Simulation summary

crystal, symmetry, system, theory, remark, result
monoclinic Co2Fe5Pd3, P2/m, -, PBEsol, -, calculated energy gap 0.0 eV
tetragonal ZrNbFe2Ir2Ga2, P-4m2, -, MACE-MPA-0 (machine-learned potential), -, K0 182 GPa
tetragonal MgZr4Co5, P4/mmm, -, PBEsol+DMFT, -, calculated energy gap 0.0 eV
tetragonal Sc2Rh4TlAl, P4/mmm, -, rev-vdW-DF2, -, volume per atom 16 A^3/atom
triclinic BSeS, P-1, -, vdW-DF2, -, enthalpy of formation -0.3 eV atom⁻¹
Li2YAsO4, P2/m, -, MACE-MPA-0 (machine-learned potential), -, modulus of rigidity (Hill average) 41.07 GPa; Young's modulus (Voigt–Reuss–Hill average) 105.8 GPa; ν_VRH 0.287; isotropic aggregate VP 5.665 km/s; polycrystalline shear wave velocity 3.093 km/s; Debye characteristic temperature from elastic data 452.6 K
monoclinic IrNiCu2Ag3, Cm, -, PBEsol, -, DOS within ~0.2 eV of EF 0.662 states/eV per atom
triclinic C14H12CoN2O10, P-1, -, PBEsol+DMFT, -, largest lasting magnetic moment of any d shell in the paramagnetic regime 2.843 Bohr magnetons; largest instantaneous d-shell moment m_inst 2.874 Bohr magnetons
cubic Sc2GeTe4, Fd-3m, -, PBEsol, -, enthalpy of formation -0.8 eV atom⁻¹
IrNiCu3Al5, P4mm, -, r²SCAN, -, enthalpy of formation -0.5 eV atom⁻¹
rhombohedral Mn2MoN, R-3m, -, LDA, not the ground state; doubtful: it includes the strain energy of another functional's geometry, enthalpy of formation -0.2 eV atom⁻¹
monoclinic molybdenum diarsenide (MoAs2), C2/m, biaxially strained by +2% in the (010) plane, optB88-vdW, -, DOS within ~0.2 eV of EF 0.392 states/eV per atom
orthorhombic Fe3Co, Immm, "+4.5% equibiaxial strain in (010), other strain components zero", MACE-MPA-0 (machine-learned potential), -, strain energy Es 67.86 meV atom⁻¹; average of the two in-plane principal stresses (tension taken as positive) 18.24 GPa
tetragonal InBiTa2O8, I-4, -, PBEsol, -, volume per atom 12 A^3/atom
tetragonal VMnGa, I4mm, -, PBEsol+DMFT, -, largest lasting magnetic moment of any d shell in the paramagnetic regime 0.358 Bohr magnetons; largest instantaneous d-shell moment m_inst 1.956 Bohr magnetons; quasiparticle mass renormalisation 1.416
tetragonal Nb2TaAu2, I4/mmm, -, PBEsol, -, enthalpy of formation -0.2 eV atom⁻¹